{"formula": "AgI(110) [F4̄3m] covered by CuInTe₂(110) [I4̄2d]", "xc": "r²SCAN+rVV10", "work of separation [J/m²]": 0.58, "shortest distance across [Å]": 2.70, "interface dipole [eV]": -0.31}
{"formula": "Cu₂O(110) [Pn3̄m] covered by YMg(110) [Pm3̄m]", "xc": "r²SCAN+rVV10", "remark": "this method failed a lab check: work of separation", "work of separation [J/m²]": 2.64}
{"formula": "CuInSe₂(110) [I4̄2d] covered by CuAlTe₂(110) [I4̄2d], fit 3", "xc": "r²SCAN+rVV10", "work of separation [J/m²]": 0.34, "shortest distance across [Å]": 2.33, "interface dipole [eV]": -0.14}
{"formula": "ZnGeN₂(010) [Pna2₁] covered by BaAg₅(112̄1) [P6/mmm]", "xc": "r²SCAN+rVV10", "remark": "this method failed a lab check: work of separation", "work of separation [J/m²]": 1.66}